Crystal & Space group & Case & Theory & Remark & Result \\
\hline
aqueous silicon–silicon bond oxidation in the SiH2(OH)–Si(SiH3)3 cluster model of Si with peracetic acid as the oxidizer & - & 3 further explicit waters, etchant at 1 mol/L, multistep oxidation & LC-ωPBE-D3(BJ)/SMD//B3LYP-D4 & this method missed its lab check & Gibbs energy barrier at 25 °C (largest rise from the reactants or any minimum reached first) 94.9 kJ/mol; log10 of the Eyring rate per bond in s⁻¹ (25 °C, 1 mol/L of etchant) -3.8 \\
thermal ALD of IrSi on Si-terminated IrSi(011) (axes b < a < c) from IrCl(CO)3, then SiH3Cl & - & doses: 10 Pa for 2 s then 100 Pa for 10 s, with 5 s purges & a mean-field microkinetic model on optB88-vdW//rev-vdW-DF2 (worse than guessing on published processes) & this model missed its lab check; growth from the precursor alone may be false; the model has no sink for the precursor's carbon, so any that stays limits growth; some by-products' volatility is assumed; self-limited growth & net Ir growth per cycle (200 °C) 5.4 atoms/nm²; net Si growth per cycle (200 °C) 5.5 atoms/nm² \\
NF3/c-TaN(100), clean surface, distorted & - & coverage 0.65 per nm², reacted: split into N (on Ta) and 3 × F (on Ta), 3 F-N bonds opened & r²SCAN+rVV10 & the thin slab distorts; the surface is metastable, as it has a lower form & nonlocal dispersion term of the adsorption energy -0.08 eV \\
the Zr adatom on Al/Zr-terminated L12 Al3Zr(111) & - & ideal cut & PBEsol + transition-state theory with r²SCAN vibrations & the same calculation in r2SCAN missed its lab check on pure metals' adatoms; its lowest form is Zr on Al's site plus Al adatom; uses lower magnetic states in which it wasn't relaxed & log10 of the defect's own diffusion coefficient in cm²/s at 300 °C -8.4; log10 of the surface mass-transport diffusivity δD in cm³/s at 100 °C (stoichiometric crystal) -54.4; log10 of the surface mass-transport diffusivity δD in cm³/s at 300 °C (stoichiometric crystal) -38.6; log10 of the surface mass-transport diffusivity δD in cm³/s at 400 °C (stoichiometric crystal) -34.3 \\
polar orthorhombic (Pca21) ZrO2 with Y on 3.12% of the cation sites, Sc on 3.12% of the cation sites and compensating vacancies on 1.56% of the O sites & - & stress-free, one quasi-random Zr30YScO63 cell & DFT (r2SCAN) & not checked against measurements & mean optical permittivity 4.96 \\
amorphous In-Ga-Zn-O (In:Ga:Zn = 10:1:1) & - & In atom (bonded to 6 O; 3.44 Å from the defect) at interstitial H (charge -1; as a hydroxyl; nearest metals In at 2.6 Å, Ga at 2.7 Å, In at 2.7 Å, In at 3.1 Å and Zn at 3.2 Å) & DFT (r2SCAN) & not checked against measurements; a learned potential made the glass; metals trap two of the electrons, and in HSE06 such forms are almost never as stable as charge +1; includes a lasting rearrangement of the glass; without the cell's charged background, about 0.2 eV higher per unit of positive charge; with the core hole its sign may differ & initial-state In 1s binding-energy shift (relative to its element's mean in the defect-free film) 0.14 eV; initial-state In 1s binding-energy shift (relative to the same atom without the defect) -0.23 eV \\
Si2N2O & Cmc21 & vacancy of O next to a vacancy of O, in its lowest form at each charge & DFT (r2SCAN) & not checked against measurements & transition level above valence band (0/-1) 4.48 eV; pressure coefficient of the transition level's height above the valence band (0/-1) 27 meV/GPa; pressure coefficient of the transition level's depth below the conduction band (0/-1) 40 meV/GPa \\
cubic ruthenium aluminide & #221 & ledge along [010] on the (100) surface terminated by the Al layer, unreconstructed, one layer high, from the vicinal (401) surface with terraces 11.9 Å wide, second lowest-energy edge termination in PBEsol at midway chemical potentials, whose least coordinated atom is Al with 8 neighbours, with 0.5 fewer Al atoms per period than the crystal and its terraces would have, mean over the Al atoms with 9 neighbours within 3.09 Å & DFT (PBEsol) & - & outward displacement from the bulk site (normal to the vicinal surface) -0.17 Å; mean change in its bond lengths from the bulk -2.5 % \\
macedonite (PTO) & - & S_O, on the 1b site with 1 Ti neighbours at a mean 1.76 Å, in the growth that favours it most, with chemical potentials relative to the elements of -0.68 eV for S and -2.04 eV for O & r²SCAN with HSE06 band edges & not checked against measurements & formation energy with Fermi level at valence band top (charge +5) -0.28 eV; formation energy with Fermi level at valence band top (charge +4) 0.12 eV; formation energy with Fermi level at valence band top (charge +3) 0.53 eV; formation energy with Fermi level at valence band top (charge +2) 0.99 eV; formation energy with Fermi level at valence band top (charge +1) 1.34 eV; formation energy with Fermi level at valence band top (charge 0) 1.81 eV \\
beta-silicon nitride & - & H_i–Si_N pair, charge +1, spin 1/2, on the N site with 3 Si at a mean 1.74 Å, about Cs symmetry, nucleus: N with 3 Si at 1.72 to 1.75 Å, 2.9 Å from the atom with the most spin, mean of 2 alike & r²SCAN on HSE06 geometries & this charge is never the stable one & quadrupole coupling eQVzz/h of ¹⁴N -2.42 MHz; net spin on the atom (in its Voronoi cell) 0.027 electrons \\
amorphous SiO2 with 4.1 Si-CH3 per nm² & - & etch step (*O)3Si(CH3) + HF(g) + HF(g) → (*O)3SiF + CH4(g) + HF(g) (HF replacing CH3, with a second HF as the proton's relay), at the Si that starts bonded to O at 1.62, O at 1.64, O at 1.67 and C at 1.85 Å, whose 1.85 Å bond breaks, 1.45 nm² cell & rev-vdW-DF2//r²SCAN+rVV10 & r2SCAN+rVV10 missed its lab check on barriers; may include the release of crowding strain; one patch of a glass that a learned potential made; one site of one small amorphous model & activation barrier (from the adsorbed state) 2.22 eV; transition-state energy (relative to the separated reactants) 1.34 eV; reverse barrier (from the adsorbed products) 3.28 eV \\
amorphous Si40O70 cell representing SiOₓ at x = 1.75 & - & reaction Si-Si + H2O → Si-OH + H-Si of one molecule with one Si-Si bond, at one 2.32 Å bond picked for a low transition state and as typical, with the attacked Si bonded to 3 O and 1 Si, and the leaving Si to 3 O and 1 Si at angles of 103°, 111° and 119° to the bond & r²SCAN on r²SCAN+rVV10 geometries & not checked against measurements; the glass is a bond-switching model & energy of the molecule beside the bond before it reacts (relative to the free gas and the empty glass) -0.33 eV \\
gaseous TaCl4⁻ & - & triplet, anion of: tantalum tetrachloride & B2GP-PLYP-D3(BJ)//ωB97X-D3(BJ) & the singlet is spin-contaminated, so the true gap may differ much; a ground state's spin is unsure & electronic energy of the singlet relative to the triplet 0.03 eV \\
B at the (11-24)[1-100] symmetric tilt grain boundary in hcp Ru & - & interstitial, 3.1 solute atoms per nm² & LAK + Landauer transport & the same calculation in r2SCAN missed its lab check on pure metals' clean boundaries; may not be converged & specific resistance added to the clean boundary's -0.051 fΩ m²; specific resistance 0.698 fΩ m²; mean electron reflection probability 55.2 %; Landauer conductance per area 0.7912 ×10¹⁵ S/m² \\
regular Hf-O bond near the a-HfO2/a-In2O3 interface & - & 2.0 Å into the amorphous HfO2 from interface 1, total charge 0, reaction: Hf-O + H2 → Hf-H + H-O & DFT (r2SCAN) & one path at one site in one model; an end point may not be fully relaxed; the path dips below its end; the products have a lower arrangement; not checked against measurements & reverse barrier 0.43 eV; reaction energy (final less initial state) 0.93 eV \\
aqueous Si–N hydrolysis (cluster: Si(CH2SiH3)(OH)2-NHSiH3, model for: SiCN, reagent: H2O, assisting species: H3PO4) & - & 3 further explicit waters, etchant at 1 mol/L, associative path & PBE0-D3(BJ)/SMD//B3LYP-D4 & this method missed its lab check; in ωB97M-V/SMD it lies below a neighboring minimum, so is no barrier from that side & Gibbs energy of the second transition state relative to the separated reactants (H transfer, 25 °C) 25.0 kJ/mol \\
TiSi & Pnma & Ti on Si's site paired with one Si vacancy & PBEsol + transition-state theory with r²SCAN vibrations & the same calculation in r2SCAN missed its lab check on diffusion in compounds; a lower path may exist & log10 of the defect's own diffusion coefficient in cm²/s at 300 °C (along c) -27.2 \\
Si–O bond rupture on acid hydrolysis of Si(OCH2CH3)3-OCH2CH3 with H3O⁺ in aqueous medium & - & 3 further explicit waters, etchant at 1 mol/L, an alternative to the lowest path found, associative path & ωB97M-V/C-PCM//B3LYP-D4 & this method missed its lab check; probably too high, as the hydronium must stay beside the bond & Gibbs energy barrier at 25 °C (largest rise from the reactants or any minimum reached first) 81.8 kJ/mol \\
amorphous In-Ga-Zn-O (In:Ga:Zn = 3:1:2) & - & O atom (bonded to 1 Ga and 2 Zn; to 1 In, 1 Ga and 2 Zn without the defect; 3.15 Å from the defect) at an O vacancy (charge +2; the missing O was bonded to 1 In, 1 Ga and 2 Zn; nearest metals Zn at 2.6 Å, Zn at 2.9 Å, Ga at 3.1 Å, In at 3.1 Å and In at 3.4 Å) & DFT (r2SCAN) & such values missed their lab check; a learned potential made the glass; includes a lasting rearrangement of the glass & quadrupole coupling C_Q of ¹⁷O 4.54 MHz; field-gradient asymmetry η 0.76 \\
initially bare MgO(100), after adsorbing 5.7 HBr per nm² & - & reaction HBr(g) → HBr(surface, split or whole), 1.41 nm² cell & RPA@PBEsol//r²SCAN+rVV10 & not checked against measurements; a rebuilt layer, which a real surface needn't reach & mean reaction energy (from zero up to this coverage) -1.15 eV \\
clean Mo(110) vs. amorphous SiO2 with 4.1 OH/nm² & - & initial uptake of Mo(CO)6 after the inhibitor (dimethylamino)trimethylsilane (100 Pa; a layer with a one-molecule gap in each cell wherever it stays), precursor at 10 Pa & transition-state theory on rev-vdW-DF2//r²SCAN+rVV10 (no better than guessing on published processes) & this method missed its lab check on sticking probabilities; first steps on ideal surfaces, not a film's selectivity; one patch of a glass that a learned potential made; the slab has a lower form; this approach missed its lab check on selectivity; uptake on Mo(110) may be too high; uptake on SiO2 is rough & log10 of the uptake rate on Mo(110) over that on SiO2 (150 °C) 16.2; log10 of the uptake rate on Mo(110) over that on SiO2 (250 °C) 13.8 \\
SnO2 (P42/mnm) with Si on 2.08% of the Sn sites (5.7×10²⁰ cm⁻³) & - & periodic array of neutral dopants, at the undoped r2SCAN lattice, no spin-orbit coupling & DFT (r2SCAN) & not checked against measurements & dopant scattering potential for electrons (rms matrix element times cell volume, between states 0.57 Å⁻¹ apart and 1.07 eV from the band edge) 43 eV Å³ \\
anatase (titania) & - & Y_Ti, in its lowest form at each charge & hybrid DFT (HSE06) & not checked against measurements & lowest principal value of the elastic dipole (positive if it expands the crystal) (charge -1, Fermi level at the valence band top) 18.1 eV; middle principal value of the elastic dipole (positive if it expands the crystal) (charge -1, Fermi level at the valence band top) 21.5 eV; highest principal value of the elastic dipole (positive if it expands the crystal) (charge -1, Fermi level at the valence band top) 21.5 eV \\
CFCFO⁺ + O + 2e⁻ channel in electron ionization of gaseous (COF)2 & - & parent molecule: oxalyl fluoride & ωB97M-V//ωB97X-D3(BJ) & - & thermochemical threshold energy at 0 K 18.06 eV \\
P42/nmc-phase Hf0.5Zr0.5O2 with 3.12% O-site vacancies left uncompensated & - & clamped to the polar phase's (001) plane at 0% biaxial strain, in its own lowest orientation, one quasi-random Hf16Zr16O62 cell & r²SCAN+rVV10 & this method missed its lab check & mean static permittivity (at fixed strain) 66.3; static permittivity normal to the film (at fixed strain, with its fourfold axis in the film's plane) 92.8; lowest principal static permittivity (at fixed strain) 17.8; middle principal static permittivity (at fixed strain) 88.1; highest principal static permittivity (at fixed strain) 93.0 \\
gaseous HfCl2(OPh) & - & name: dichloro(phenoxo)hafnium & ωB97M-V//ωB97X-D3(BJ) & not checked against measurements & adiabatic electron affinity 1.20 eV \\
transition state for the oxidative addition reaction Ni(CO)3 + CH4 → NiH(CH3)(CO)3 in the gas phase & - & singlet path & ωB97X-D3(BJ) & - & magnitude of the imaginary frequency 565 cm-1; total Hirshfeld charge on the first reactant's atoms 0.19 e \\
baddeleyite-type hafnia & - & Al_Hf, charge -1, no free-carrier scattering, 1e20 defects/cm³ & r²SCAN + T-matrix and Boltzmann transport & this method missed its lab check on dopants that give free carriers; the defect's scattering is probably a little low; the host's anharmonic force constants fit less well than usual & mean phonon-defect scattering rate (1.5 THz) 3.1 ns⁻¹; mean phonon-defect scattering rate (2 THz) 10 ns⁻¹; mean phonon-defect scattering rate (3 THz) 54 ns⁻¹; mean phonon-defect scattering rate (4 THz) 70 ns⁻¹; mean phonon-defect scattering rate (6 THz) 75 ns⁻¹; mean phonon-defect scattering rate (8 THz) 120 ns⁻¹ \\
an O vacancy near the interface of amorphous ZrO2 on amorphous Al2O3 & - & 1.1 Å into the amorphous Al2O3 from interface 2, at a site bonded to 2 Al + 1 Zr & hybrid DFT (HSE06) & one site in one model; a lower structure may be missing; this method missed its lab check; includes rebonding & mass-weighted displacement ΔQ between the charge states (+2/0) 8.9 amu^½ Å \\
an extra Ga atom in amorphous Al2O3 & - & charge +1, mean over cells & HSE06 on r²SCAN geometries & not checked against measurements; a learned potential made the glass; a lower path may be missing & barrier to migrate 10 Å from its lowest site 3.71 eV \\
amorphous In-Ga-Zn-O (In:Ga:Zn = 1:1:4) & - & Zn atom (bonded to 4 O; 3.31 Å from the defect) at interstitial H (charge +1; as a hydroxyl; nearest metals Zn at 2.5 Å, Zn at 2.5 Å, Zn at 2.6 Å, Zn at 2.7 Å and Ga at 3.2 Å) & LAK on r²SCAN geometries & such values missed their lab check; a learned potential made the glass & quadrupole coupling C_Q of ⁶⁷Zn 23.9 MHz \\
gaseous AsOI & - & name: iodooxoarsenic & ωB97M-V//ωB97X-D3(BJ) & - & change in the cation's energy on relaxing from the neutral's geometry -0.39 eV; change in the anion's energy on relaxing from the neutral's geometry -0.29 eV \\